With DFT (PBEsol), we obtain for a 2D sheet of ordered HfTe0.5Se0.5S (strained +1% along both in-plane axes) a calculated E_gap of 0.50 eV.
With revTPSS, we obtain for MoH [P42/mmc] (remark: doubtful: it includes the strain energy of another functional's geometry) an E_form of 0.24 eV per atom.
Calculations on ordered AlP0.8As0.2 [I-4, tetragonal] (uniaxial strain ∥ [001]: +2.4%, transverse dimensions constant) with GFN1-xTB (tight binding) yield an energy difference ΔE with respect to the unstrained lattice of 3.851 meV atom⁻¹ and an axial stress under uniaxial loading (tensile positive) of 2.338 GPa.
Calculations on Al3P2As [Cm, monoclinic] (lattice fixed to that of Ga3P2As) with DFT (PBEsol) yield a hole effective mass mh* harmonically averaged over directions of 0.413 m₀.
With DFT (PBEsol), we obtain for AlInN2 [R-3m] an E_form of -0.67 eV per atom.
With DFT (PBEsol), we obtain for TiTaWCo9 [P3m1, trigonal] ([0001] axis strained uniaxially by -2.4%) an average volume per atom of 11.1 Å³/atom.
With DFT (PBE), we obtain for a sheet of TiTe2 a workfunction of 4.86 eV.
With DFT-LDA, we obtain for SnSi2 [I4/mmm, tetragonal] a DOS near EF (about ±0.2 eV) of 0.469 states/eV per atom and a mean Fermi speed of 11.79 10⁵ m/s.
With DFT (PBEsol), we obtain for TiTaCo3Al3 [Pmm2] (at 4.5 GPa) a lattice parameter a of 3.592 Å, a unit cell dimension b of 3.770 Å, a lattice parameter c of 7.635 Å, a crystal density of 7.815 g cm⁻³, an average distance from each atom to its closest neighbor of 2.538 Å and a shortest center-to-vertex distance in the Ta coordination polyhedron of 2.613 Å.
Calculations on Se (elemental selenium) [Pbam, orthorhombic] with DFT-LDA yield a DOS near EF (about ±0.2 eV) of 0.486 states/eV per atom and an energy per atom referenced to the P3121 structure of 67.63 meV atom⁻¹.
Calculations on GeSn4C [P3m1, trigonal] with vdW-DF-cx yield a DOS near EF (about ±0.2 eV) of 0.248 states/eV per atom.
With PET-OMat-S (machine-learned potential), we obtain for ZrTi2PdSi4 [Pm, monoclinic] a K0 of 134 GPa.
With AM05, we obtain for PdSi (palladium monosilicide) [P213, cubic] a DOS near EF (about ±0.2 eV) of 0.316 states/eV per atom.
With MACE-MPA-0 (machine-learned potential), we obtain for TlGaPAs [P3m1, trigonal] ([0001] axis strained uniaxially by -2%) an average volume per atom of 25.6 Å³/atom.
With r2SCAN meta-GGA, we obtain for ordered Hf0.5Zr0.5SeTe [P2/m, monoclinic] a crystal density of 6.327 g cm⁻³, an average distance from each atom to its closest neighbor of 2.748 Å, a lattice parameter a of 6.735 Å, a unit cell dimension b of 3.901 Å, a lattice parameter c of 6.833 Å and a conventional unit cell angle β of 93.33 degrees.
Calculations on Li2TaNbO6 [R3] (-2.4% uniaxial strain along [11-20]) with DFT (PBEsol) yield a lattice parameter a of 5.126 Å, a lattice parameter c of 13.88 Å, a crystal density of 6.143 g cm⁻³, an average distance from each atom to its closest neighbor of 1.918 Å, a shortest center-to-vertex distance in the Ta coordination polyhedron of 1.894 Å and a first-shell Ta bond distance (max.) of 2.112 Å.